First-principles data

When a (112̄0) slab of CoMnGe (P6₃/mmc) (4.0 Å film) is calculated with DFT-PBEsol, the D(E) averaged from about 0.2 eV below to about 0.2 eV above EF is 0.886 states/eV per atom, the spin polarisation in the vicinity of the Fermi level is -11.28 % and the largest single-site spin moment (m_max) is 2.787 Bohr magnetons. When Ti(Sb) (site 1 of 3) in BiSb₃Se₃Te₃ (Cm) (1 in 9) is calculated with PET-OMat-S+D3(BJ) (machine-learned potential), the ΔE_sub is -1.39 eV. When Cu₂AuI₃ (P3m1) is calculated with HSE03, the calculated width of the largest electronic gap close to EF is 1.573 eV and the calculated HOMO-LUMO gap is 1.573 eV. We ran DFT-PBE on VTa (Cmmm) and found that its ΔHf is 0.09 eV/atom. When SnSSe (P3m1) is calculated with PBE+D3(BJ), the a-axis length is 3.752 Å and the lattice constant c is 17.88 Å. We ran DFT-PBE on a (112̄0) slab of V₂ScN₂Br (P6̄m2) (6.2 Å film) and found that its γ_surf is 0.60 J/m^2. When neutral Sn(Ge) in SnGeSi₆ (P4̄2m) (32-atom cell) is calculated with LAK, the calculated width of the largest electronic gap close to EF is 0.693 eV and the calculated HOMO-LUMO gap is 0.693 eV. When a (101̄0) slab of wurtzite gallium arsenide (6.9 Å film) is calculated with HSE06@PBE, the ionisation energy is 5.31 eV. Experimentally, GaAs (F-43m) has an ionisation energy of 5.5 eV (sum of gap and electron affinity).